Simulation summary

Within TASK, rhombohedral Cd1 Hg3 Se3 Te1 (R3m, rhombohedral) is found to have a mean electron effective mass of 0.03 electron masses.
Within HSE06, Li4BaBi2 (R-3m) is found to have a mean electron effective mass of 0.36 electron masses.
Within HISS+SOC, Hf2Ni2AlSb (I-42d) is found to have a mean electron effective mass of 0.38 electron masses.
HfTiSnS6 (Cm) was studied in HISS, where its mean electron effective mass equals 0.58 electron masses.
monoclinic Be1 S1 Te1 Zn1 (Cm, monoclinic) was studied in PBEsol, where its mean electron effective mass equals 0.39 electron masses.
Within HLE16, a nanosheet of orthorhombic Ge4 S1 Se3 (Cmc21, orthorhombic) (2 layers thick) is found to have a mean electron effective mass of 0.24 electron masses.
monoclinic Co1 Cu1 S2 (P21/m, monoclinic) was studied in TASK (remark: doubtful), where its mean electron effective mass equals 0.47 electron masses.
trigonal Br6 Pb1 Rb1 Tl1 (P312, trigonal) was studied in r²SCAN, where its mean electron effective mass equals 1.09 electron masses.
Within r²SCAN, monoclinic Cd4 S1 Se3 Te1 Zn1 (C2, monoclinic) is found to have a mean electron effective mass of 0.10 electron masses.
Within PBEsol, MgZn4S3Te2 (R3m) (remark: doubtful: the gap is so narrow that the bands may be inverted) is found to have a mean electron effective mass of 0.13 electron masses.
triclinic Al2 Se1 Te3 Zn1 (P1, triclinic) was studied in PBEsol, where its mean electron effective mass equals 0.20 electron masses.
monoclinic Ba1 Cd2 Cs2 Te4 (C2/m, monoclinic) was studied in SCAN+rVV10, where its mean electron effective mass equals 0.24 electron masses.